Simulation summary

According to r2SCAN meta-GGA, NiAl3 (Pnma) has an ω$_{p}$,mid/ω$_{p}$,max (principal values) of 0.88, a solar absorptance of a flat surface of 36 %, a luminous transmittance in daylight (10 nm film) of 16 %, a plasmonic quality factor −ε$_{1}$/ε$_{2}$ at 350 nm of 0.55, a reflectivity at 350 nm of 63 % and a polarization-dependent reflectance difference (350 nm) of 3 points.

At the r2SCAN meta-GGA level, NaTlBi$_{4}$ (Pmmm) shows an ω$_{p}$,mid/ω$_{p}$,max (principal values) of 0.59, a solar absorptance of a flat surface of 26 %, a luminous transmittance in daylight (10 nm film) of 24 %, a plasmonic quality factor −ε$_{1}$/ε$_{2}$ at 633 nm of 0.81, a reflectivity at 633 nm of 71 % and a polarization-dependent reflectance difference (633 nm) of 28 points.

According to r²SCAN+rVV10, PtTe$_{5}$ (P-3m1) has an ω$_{p}$,mid/ω$_{p}$,max (principal values) of 1, a solar absorptance of a flat surface of 29 %, a luminous transmittance in daylight (10 nm film) of 13 %, a plasmonic quality factor −ε$_{1}$/ε$_{2}$ at 532 nm of 0.62, a reflectivity at 532 nm of 71 % and a polarization-dependent reflectance difference (532 nm) of 3 points.

According to r2SCAN meta-GGA, Ta$_{2}$CS$_{2}$ (P-3m1) has an ω$_{p}$,mid/ω$_{p}$,max (principal values) of 1, a solar absorptance of a flat surface of 47 %, a luminous transmittance in daylight (10 nm film) of 38 %, a plasmonic quality factor −ε$_{1}$/ε$_{2}$ at 633 nm of 0.00, a reflectivity at 633 nm of 54 % and a polarization-dependent reflectance difference (633 nm) of 15 points.

At the r2SCAN meta-GGA level, In6Ga (Pbcm) shows an ω$_{p}$,mid/ω$_{p}$,max (principal values) of 0.99, a solar absorptance of a flat surface of 12 %, a luminous transmittance in daylight (10 nm film) of 13 %, a plasmonic quality factor −ε$_{1}$/ε$_{2}$ at 633 nm of 2.17, a reflectivity at 633 nm of 88 % and a polarization-dependent reflectance difference (633 nm) of 4 points.

At the r2SCAN meta-GGA level, ordered ScTe$_{0.5}$S$_{0.5}$ (P6$_{3}$/mmc) shows an ω$_{p}$,mid/ω$_{p}$,max (principal values) of 1, a solar absorptance of a flat surface of 49 %, a luminous transmittance in daylight (10 nm film) of 39 %, a plasmonic quality factor −ε$_{1}$/ε$_{2}$ at 633 nm of 0.00, a reflectivity at 633 nm of 48 % and a polarization-dependent reflectance difference (633 nm) of 6 points.

According to r2SCAN meta-GGA, CuAl$_{5}$ (Cmcm) has an ω$_{p}$,mid/ω$_{p}$,max (principal values) of 0.84, a solar absorptance of a flat surface of 13 %, a luminous transmittance in daylight (10 nm film) of 9 %, a plasmonic quality factor −ε$_{1}$/ε$_{2}$ at 633 nm of 1.75, a reflectivity at 633 nm of 88 % and a polarization-dependent reflectance difference (633 nm) of 2 points.

At the r2SCAN meta-GGA level, MnB$_{4}$ (Pnnm) shows an ω$_{p}$,mid/ω$_{p}$,max (principal values) of 0.91, a solar absorptance of a flat surface of 57 %, a luminous transmittance in daylight (10 nm film) of 27 %, a plasmonic quality factor −ε$_{1}$/ε$_{2}$ at 350 nm of 0.00, a reflectivity at 350 nm of 44 % and a polarization-dependent reflectance difference (350 nm) of 14 points.

At the r2SCAN meta-GGA level, ZnAl$_{5}$ (P6$_{3}$/mmc) shows an ω$_{p}$,mid/ω$_{p}$,max (principal values) of 0.97, a solar absorptance of a flat surface of 10 %, a luminous transmittance in daylight (10 nm film) of 8 %, a plasmonic quality factor −ε$_{1}$/ε$_{2}$ at 633 nm of 2.14, a reflectivity at 633 nm of 90 % and a polarization-dependent reflectance difference (633 nm) of 1 points.

At the r2SCAN meta-GGA level, Hf2Ni2Sn (P42/mnm) shows an ω$_{p}$,mid/ω$_{p}$,max (principal values) of 0.77, a solar absorptance of a flat surface of 43 %, a luminous transmittance in daylight (10 nm film) of 19 %, a plasmonic quality factor −ε$_{1}$/ε$_{2}$ at 633 nm of 0.00, a reflectivity at 633 nm of 56 % and a polarization-dependent reflectance difference (633 nm) of 1 points.

At the r2SCAN meta-GGA level, ordered Ag$_{4}$Br$_{0.5}$Cl$_{0.5}$ (P4/nmm) shows an ω$_{p}$,mid/ω$_{p}$,max (principal values) of 1, a solar absorptance of a flat surface of 30 %, a luminous transmittance in daylight (10 nm film) of 68 %, a plasmonic quality factor −ε$_{1}$/ε$_{2}$ at 633 nm of 2.54, a reflectivity at 633 nm of 76 % and a polarization-dependent reflectance difference (633 nm) of 18 points.

According to r2SCAN meta-GGA, Zr$_{3}$C$_{2}$Br$_{2}$ (P-3m1) has an ω$_{p}$,mid/ω$_{p}$,max (principal values) of 1, a solar absorptance of a flat surface of 59 %, a luminous transmittance in daylight (200 nm film) of 1 %, a plasmonic quality factor −ε$_{1}$/ε$_{2}$ at 555 nm of 0.00, a reflectivity at 555 nm of 20 % and a polarization-dependent reflectance difference (555 nm) of 7 points.

At the r²SCAN+rVV10 level, In$_{4}$SbTe$_{3}$ (Pm-3m) shows an ω$_{p}$,mid/ω$_{p}$,max (principal values) of 1, a solar absorptance of a flat surface of 42 %, a plasmonic quality factor −ε$_{1}$/ε$_{2}$ at 800 nm of 0.00, a reflectivity at 800 nm of 41 % and a polarization-dependent reflectance difference (800 nm) of 0 points.

According to r2SCAN meta-GGA, La$_{2}$Pd$_{3}$Si$_{5}$ (Ibam) has an ω$_{p}$,mid/ω$_{p}$,max (principal values) of 0.79, a solar absorptance of a flat surface of 45 %, a luminous transmittance in daylight (10 nm film) of 26 %, a plasmonic quality factor −ε$_{1}$/ε$_{2}$ at 250 nm of 0.08, a reflectivity at 250 nm of 41 % and a polarization-dependent reflectance difference (250 nm) of 4 points.

At the r2SCAN meta-GGA level, ordered Mg$_{2.5}$Zn$_{0.5}$Ga (I4/mcm) shows an ω$_{p}$,mid/ω$_{p}$,max (principal values) of 1, a solar absorptance of a flat surface of 14 %, a luminous transmittance in daylight (10 nm film) of 19 %, a plasmonic quality factor −ε$_{1}$/ε$_{2}$ at 532 nm of 2.09, a reflectivity at 532 nm of 84 % and a polarization-dependent reflectance difference (532 nm) of 2 points.

According to r2SCAN meta-GGA, ordered Rb$_{0.5}$K$_{0.5}$Au$_{2}$ (F-43m) has an ω$_{p}$,mid/ω$_{p}$,max (principal values) of 1, a solar absorptance of a flat surface of 38 %, a luminous transmittance in daylight (10 nm film) of 59 %, a plasmonic quality factor −ε$_{1}$/ε$_{2}$ at 633 nm of 1.12, a reflectivity at 633 nm of 64 % and a polarization-dependent reflectance difference (633 nm) of 0 points.

According to r2SCAN meta-GGA, Ac$_{2}$Nb$_{2}$O$_{7}$ (Fd-3m) has an ω$_{p}$,mid/ω$_{p}$,max (principal values) of 0.71, a solar absorptance of a flat surface of 84 %, a luminous transmittance in daylight (10 nm film) of 93 %, a plasmonic quality factor −ε$_{1}$/ε$_{2}$ at 633 nm of 0.00 and a reflectivity at 633 nm of 10 %.

At the r2SCAN meta-GGA level, PtAlO$_{2}$ (R-3m) shows an ω$_{p}$,mid/ω$_{p}$,max (principal values) of 1, a solar absorptance of a flat surface of 53 %, a luminous transmittance in daylight (10 nm film) of 66 %, a plasmonic quality factor −ε$_{1}$/ε$_{2}$ at 633 nm of 0.06, a reflectivity at 633 nm of 40 % and a polarization-dependent reflectance difference (633 nm) of 32 points.

According to r2SCAN meta-GGA, CaTi3N4 (P63/mmc) has an ω$_{p}$,mid/ω$_{p}$,max (principal values) of 1, a solar absorptance of a flat surface of 55 %, a luminous transmittance in daylight (200 nm film) of 0.00 %, a plasmonic quality factor −ε$_{1}$/ε$_{2}$ at 555 nm of 0.00, a reflectivity at 555 nm of 25 % and a polarization-dependent reflectance difference (555 nm) of 2 points.

At the r2SCAN meta-GGA level, Mg$_{5}$RhPb (P4/mmm) shows an ω$_{p}$,mid/ω$_{p}$,max (principal values) of 1, a solar absorptance of a flat surface of 37 %, a luminous transmittance in daylight (200 nm film) of 0.00 %, a plasmonic quality factor −ε$_{1}$/ε$_{2}$ at 555 nm of 0.37, a reflectivity at 555 nm of 64 % and a polarization-dependent reflectance difference (555 nm) of 14 points.

According to r2SCAN meta-GGA, Y$_{4}$PtS$_{2}$ (Cmcm) has an ω$_{p}$,mid/ω$_{p}$,max (principal values) of 0.59, a solar absorptance of a flat surface of 52 %, a plasmonic quality factor −ε$_{1}$/ε$_{2}$ at 1064 nm of 0.16, a reflectivity at 1064 nm of 60 % and a polarization-dependent reflectance difference (1064 nm) of 26 points.

At the r2SCAN meta-GGA level, B2 PdCu (Pm-3m) shows an ω$_{p}$,mid/ω$_{p}$,max (principal values) of 1, a solar absorptance of a flat surface of 36 %, a luminous transmittance in daylight (10 nm film) of 25 %, a plasmonic quality factor −ε$_{1}$/ε$_{2}$ at 633 nm of 0.39, a reflectivity at 633 nm of 62 % and a polarization-dependent reflectance difference (633 nm) of 0 points.

According to r²SCAN+D4, NiAs-type TiSe has an ω$_{p}$,mid/ω$_{p}$,max (principal values) of 0.97, a solar absorptance of a flat surface of 50 %, a plasmonic quality factor −ε$_{1}$/ε$_{2}$ at 633 nm of 0.16 and a reflectivity at 633 nm of 49 %.

At the r2SCAN meta-GGA level, La$_{2}$AlBr$_{3}$ (P-3m1) shows an ω$_{p}$,mid/ω$_{p}$,max (principal values) of 1, a solar absorptance of a flat surface of 69 %, a luminous transmittance in daylight (200 nm film) of 1 %, a plasmonic quality factor −ε$_{1}$/ε$_{2}$ at 555 nm of 0.00, a reflectivity at 555 nm of 23 % and a polarization-dependent reflectance difference (555 nm) of 0 points.

According to r²SCAN+rVV10, CoNiGa$_{2}$ (Fm-3m) has an ω$_{p}$,mid/ω$_{p}$,max (principal values) of 1, a solar absorptance of a flat surface of 44 %, a luminous transmittance in daylight (10 nm film) of 31 %, a plasmonic quality factor −ε$_{1}$/ε$_{2}$ at 633 nm of 0.00, a reflectivity at 633 nm of 44 % and a polarization-dependent reflectance difference (633 nm) of 0 points.

At the r2SCAN meta-GGA level, Hf$_{16}$N$_{15}$ (Im-3m) shows an ω$_{p}$,mid/ω$_{p}$,max (principal values) of 1, a solar absorptance of a flat surface of 25 %, a luminous transmittance in daylight (10 nm film) of 37 %, a plasmonic quality factor −ε$_{1}$/ε$_{2}$ at 633 nm of 1.33, a reflectivity at 633 nm of 76 % and a polarization-dependent reflectance difference (633 nm) of 0 points.

According to r2SCAN meta-GGA, PtIn$_{2}$ (Fm-3m) has an ω$_{p}$,mid/ω$_{p}$,max (principal values) of 1, a solar absorptance of a flat surface of 24 %, a luminous transmittance in daylight (10 nm film) of 53 %, a plasmonic quality factor −ε$_{1}$/ε$_{2}$ at 633 nm of 2.20, a reflectivity at 633 nm of 80 % and a polarization-dependent reflectance difference (633 nm) of 0 points.

According to r2SCAN meta-GGA, IrTe$_{2}$ (P2/m) has an ω$_{p}$,mid/ω$_{p}$,max (principal values) of 0.58, a solar absorptance of a flat surface of 50 %, a plasmonic quality factor −ε$_{1}$/ε$_{2}$ at 1550 nm of 0.00, a reflectivity at 1550 nm of 55 % and a polarization-dependent reflectance difference (1550 nm) of 27 points.

According to r²SCAN+rVV10, WO$_{2}$ (Pbcn) (remark: only rough, in a semimetal) has an ω$_{p}$,mid/ω$_{p}$,max (principal values) of 0.85.

According to r2SCAN meta-GGA, Ca$_{4}$TlPb$_{3}$ (P4/mmm) has an ω$_{p}$,mid/ω$_{p}$,max (principal values) of 1, a solar absorptance of a flat surface of 25 %, a luminous transmittance in daylight (10 nm film) of 56 %, a plasmonic quality factor −ε$_{1}$/ε$_{2}$ at 800 nm of 2.51, a reflectivity at 800 nm of 86 % and a polarization-dependent reflectance difference (800 nm) of 5 points.

At the r2SCAN meta-GGA level, Th$_{3}$Ni$_{4}$In$_{13}$ (Pm-3n) shows an ω$_{p}$,mid/ω$_{p}$,max (principal values) of 1, a solar absorptance of a flat surface of 38 %, a luminous transmittance in daylight (10 nm film) of 19 %, a plasmonic quality factor −ε$_{1}$/ε$_{2}$ at 633 nm of 0.21, a reflectivity at 633 nm of 62 % and a polarization-dependent reflectance difference (633 nm) of 0 points.

At the r2SCAN meta-GGA level, rock salt ThGe shows an ω$_{p}$,mid/ω$_{p}$,max (principal values) of 1, a solar absorptance of a flat surface of 52 %, a luminous transmittance in daylight (10 nm film) of 33 %, a plasmonic quality factor −ε$_{1}$/ε$_{2}$ at 633 nm of 0.00, a reflectivity at 633 nm of 42 % and a polarization-dependent reflectance difference (633 nm) of 0 points.